Computed values

C₁₆H₁₆Cl₂N₂O₃ [P1̄] by r2SCAN+rVV10 -> average QTAIM charge of C 0.23 e, average QTAIM charge of H 0.13 e, average QTAIM charge of O -1.20 e, average QTAIM charge of N -0.83 e, average QTAIM charge of Cl -0.25 e
Au₆CuPd₂ [C2/m] by r2SCAN -> average QTAIM charge of Pd 0.06 e, average QTAIM charge of Cu 0.44 e, average QTAIM charge of Au -0.09 e
AuCuRbCl₆ [P1] by r2SCAN+U+rVV10 -> average QTAIM charge of Rb 0.88 e, average QTAIM charge of Cu 0.96 e, average QTAIM charge of Au 0.85 e, average QTAIM charge of Cl -0.45 e
Cs3Ba4(CO3)3F5 [P63mc] by r2SCAN -> average QTAIM charge of Cs 0.90 e, average QTAIM charge of Ba 1.69 e, average QTAIM charge of C 2.30 e, average QTAIM charge of O -1.34 e, average QTAIM charge of F -0.86 e
C₁₀H₂₈Cl₄N₄O₄ [P1̄] by r2SCAN+rVV10 -> average QTAIM charge of C 0.28 e, average QTAIM charge of H 0.20 e, average QTAIM charge of O -0.71 e, average QTAIM charge of N -0.65 e, average QTAIM charge of Cl -0.75 e
Ac3Mg2VO9 [P-3m1] by r2SCAN -> average QTAIM charge of Mg 1.75 e, average QTAIM charge of Ac 2.28 e, average QTAIM charge of V 2.37 e, average QTAIM charge of O -1.41 e
Ca3Ni2Si4 [C2/m] by r2SCAN -> average QTAIM charge of Ca 1.36 e, average QTAIM charge of Ni -0.97 e, average QTAIM charge of Si -0.53 e
Cs3ScPo3 [C2/m] by r2SCAN+rVV10 -> average QTAIM charge of Cs 0.75 e, average QTAIM charge of Sc 1.59 e, average QTAIM charge of Po -1.28 e
In₄MnLiSe₈ [R3m] by r2SCAN+rVV10 -> average QTAIM charge of Li 0.88 e, average QTAIM charge of Mn 1.22 e, average QTAIM charge of In 1.24 e, average QTAIM charge of Se -0.88 e
Sc5Ti5Sn6 [Amm2] by r2SCAN -> average QTAIM charge of Sc 1.33 e, average QTAIM charge of Ti 0.97 e, average QTAIM charge of Sn -1.91 e
Nb₆ScTl₂Cl₁₈ [R3̄] by r2SCAN -> average QTAIM charge of Tl 0.82 e, average QTAIM charge of Sc 2.04 e, average QTAIM charge of Nb 1.33 e, average QTAIM charge of Cl -0.65 e
IrNiGe₂ [Pmn2₁] by r2SCAN -> average QTAIM charge of Ni -0.03 e, average QTAIM charge of Ir -0.79 e, average QTAIM charge of Ge 0.41 e
Cu4P3Se4 [P-1] by r2SCAN -> average QTAIM charge of Cu 0.37 e, average QTAIM charge of P 0.11 e, average QTAIM charge of Se -0.46 e
LaZnGa4 [P6/mmm] by r2SCAN -> average QTAIM charge of La 1.39 e, average QTAIM charge of Zn 0.08 e, average QTAIM charge of Ga -0.37 e
V2RuRh3 [P2/m] by r2SCAN -> average QTAIM charge of V 1.09 e, average QTAIM charge of Ru -0.09 e, average QTAIM charge of Rh -0.70 e
C₁₇H₁₆N₂O [P1] by r2SCAN+rVV10 -> average QTAIM charge of C 0.11 e, average QTAIM charge of H 0.11 e, average QTAIM charge of O -1.16 e, average QTAIM charge of N -1.19 e
VCs₂I₅ [Fmm2] by r2SCAN+U+rVV10 -> average QTAIM charge of Cs 0.84 e, average QTAIM charge of V 1.40 e, average QTAIM charge of I -0.61 e
AuK₃O₂ [P4₂/mnm] by r2SCAN -> average QTAIM charge of K 0.81 e, average QTAIM charge of Au 0.06 e, average QTAIM charge of O -1.24 e
PdAm(IO3)4 [P1] by r2SCAN -> average QTAIM charge of Pd 0.75 e, average QTAIM charge of Am 2.17 e, average QTAIM charge of I 2.66 e, average QTAIM charge of O -1.13 e
hexagonal close-packed metallic lithium by r2SCAN -> average QTAIM charge of Li 0.83 e
Ru4Ga3Sn [P4/mmm] by r2SCAN -> average QTAIM charge of Ru -0.60 e, average QTAIM charge of Ga 0.56 e, average QTAIM charge of Sn 0.74 e
Ti2Fe2Co2InGa [P-4m2] by r2SCAN -> average QTAIM charge of Ti 1.27 e, average QTAIM charge of Fe -0.46 e, average QTAIM charge of Co -0.67 e, average QTAIM charge of In -0.14 e, average QTAIM charge of Ga -0.14 e
GeSi [C2/m] by r2SCAN -> average QTAIM charge of Ge -0.27 e, average QTAIM charge of Si 0.27 e
Mn₄Se₃S₂ [C2/m] by r2SCAN -> average QTAIM charge of Mn 1.24 e, average QTAIM charge of Se -0.96 e, average QTAIM charge of S -1.04 e
Co₃HfSc₂ [P4/mmm] by r2SCAN -> average QTAIM charge of Sc 1.45 e, average QTAIM charge of Hf 1.36 e, average QTAIM charge of Co -1.42 e
GaIBr [P1] by r2SCAN+rVV10 -> average QTAIM charge of Ga 0.87 e, average QTAIM charge of I -0.36 e, average QTAIM charge of Br -0.51 e
Sr2Pd3CuSn4 [P-4m2] by r2SCAN -> average QTAIM charge of Sr 1.42 e, average QTAIM charge of Pd -0.93 e, average QTAIM charge of Cu -0.32 e, average QTAIM charge of Sn 0.07 e
Cu3Mg2SbO6 [R-3c] by r2SCAN -> average QTAIM charge of Cu 0.58 e, average QTAIM charge of Mg 1.76 e, average QTAIM charge of Sb 3.01 e, average QTAIM charge of O -1.38 e
Cu₂Hf₄AsP [Pm] by r2SCAN -> average QTAIM charge of Hf 1.45 e, average QTAIM charge of Cu -1.25 e, average QTAIM charge of As -1.57 e, average QTAIM charge of P -1.71 e
Au₃RhSc₄ [Pmmm] by r2SCAN -> average QTAIM charge of Sc 1.64 e, average QTAIM charge of Rh -1.67 e, average QTAIM charge of Au -1.63 e
YAg6Al4 [P-6m2] by r2SCAN -> average QTAIM charge of Y 1.69 e, average QTAIM charge of Ag -1.02 e, average QTAIM charge of Al 1.10 e
Pt₂Co [Immm] by r2SCAN -> average QTAIM charge of Co 0.66 e, average QTAIM charge of Pt -0.33 e